DFT results

formula; symmetry; system; functional; remark; result
SiFCH3 adsorbed on Ir(111); -; -; RPBE//rev-vdW-DF2; the same calculation in rev-vdW-DF2 missed its lab check; energy of formation from CH4(g), SiH4(g), HF(g) and H2(g) -2.08 eV
HCOO_ads on ruthenium (10-15); -; -; optB88-vdW//rev-vdW-DF2; the same calculation in rev-vdW-DF2 missed its lab check; energy of formation from H2O(g), CH4(g) and H2(g) -0.08 eV
the aqueous reaction SiHF(SiH3)2 + H2O → SiF(OH)(SiH3)2 + H2; -; undissociated molecules at 1 mol/L in pure water, no explicit solvent; LC-ωPBE-D3(BJ)/SMD//B3LYP-D4; checked against only a few measurements; free energy of reaction ΔGr (T = 25 °C) -70.8 kJ/mol
monoclinic ZrO2; P21/c; S on O's site, on the O site with 3 Zr neighbours at a mean 2.09 Å, net spin 0 μB at charge 0 and 1 μB at charge -1; DD-r2SCAN; "the host also self-traps holes; such values missed their lab check"; Eem for hole capture at q = -1 (vertical, if radiative) 4.66 eV
W(110) (clean surface); -; "reaction [C8H19O3P]* + Mo(CO)6 → [C8H19O3P]Mo(CO)5* + CO at a full inhibitor layer of octylphosphonic acid (bound by OctPO3H2 → PC8H18O3* + ½ H2; 5.4 per nm²), 1.48 nm² cell, gas at 10 Pa"; transition-state theory on optB88-vdW//r2SCAN+rVV10; "not checked against measurements; from a constrained structure, not a true saddle; the final products' energy is unknown; with estimated vibrations"; "log10 of the site-normalized net reaction rate in s⁻¹ at 150 °C, with competing channels neglected -78.0; log10 of the site-normalized net reaction rate in s⁻¹ at 250 °C, with competing channels neglected -63.6; log10 of the site-normalized net reaction rate in s⁻¹ at 350 °C, with competing channels neglected -53.8"
gaseous Ta(NtBu)(NMe2)2⁻; -; singlet, anion of: (tert-butylimido)bis(dimethylamido)tantalum; ωB97X-D3(BJ); -; ZPE correction 7.845 eV
reaction Ti(N(CH3)2)Cl* → Ti(N(CH3)2)* + Cl* on Si-terminated C54-TiSi2(111); -; -; harmonic transition-state theory on r2SCAN+rVV10//rev-vdW-DF2; the same calculation in rev-vdW-DF2 missed its lab check on barriers; "log10(kf/s⁻¹) at 200 °C 4.4; log10(kf/s⁻¹) at 300 °C 6.0; log10(kf/s⁻¹) at 400 °C 7.1; log10 kb (s⁻¹ per site, unit coverages) at 300 °C 10.7"
Cu(111) (clean surface); -; "reaction [C2H5S]* + Ru(tmm)(CO)3 → [C2H5S]Ru(tmm)(CO)2* + CO (Ru(tmm)(CO)3 = tricarbonyl(trimethylenemethane)ruthenium) at a full inhibitor layer of ethanethiol (bound by EtSH → C2H5S* + ½ H2; 6.1 per nm²), 1.48 nm² cell, gas at 10 Pa"; transition-state theory on r2SCAN+rVV10; "not checked against measurements; an upper limit; from a constrained structure, not a true saddle; other bonds change too; the final products' energy is unknown; the true top may be higher; with estimated vibrations"; "log10 of the site-normalized net reaction rate in s⁻¹ at 150 °C, with competing channels neglected -26.6; log10 of the site-normalized net reaction rate in s⁻¹ at 250 °C, with competing channels neglected -21.6; log10 of the site-normalized net reaction rate in s⁻¹ at 350 °C, with competing channels neglected -18.1"
diamond cubic Si; Fd-3m; substitutional tantalum atom, net spin 1 μB at charge 0 and 2 μB at charge -1; hybrid DFT (HSE06); such barriers missed their lab check, and real ones can be far lower; "height of the crossing point above the initial-state minimum in the configuration coordinate diagram, electron capture at q = 0 0.79 eV; Marcus barrier for conduction-band electron capture by the 0 charge state 0.76 eV"
niobium nitride NbN; Fm-3m; in shear on (110) along [1-10], other stresses relaxed; RPBE; in r2SCAN the structure is unstable, or nearly so, even before it's strained; "Cauchy shear stress at 21% shear strain 21.5 GPa; Cauchy shear stress at 24.5% shear strain 19.8 GPa"
the reaction NH3* → NH2* + H* on Mo(110) precovered with 1.1 C6H6 per nm²; -; 1.75 nm² cell; harmonic transition-state theory on r2SCAN+rVV10//rev-vdW-DF2; the same calculation in rev-vdW-DF2 missed its lab check on clean surfaces' barriers; "log10(kf/s⁻¹) at 200 °C 5.6; log10(kf/s⁻¹) at 300 °C 6.7; log10(kf/s⁻¹) at 400 °C 7.6; log10 kb (s⁻¹ per site, unit coverages) at 300 °C -1.8"
loss of Br⁻ from MoBr2 on gas-phase electron attachment to leave neutral MoBr; -; -; CCSD(T)//ωB97X-D3(BJ); not checked against measurements; thermochemical threshold at 0 K 0.02 eV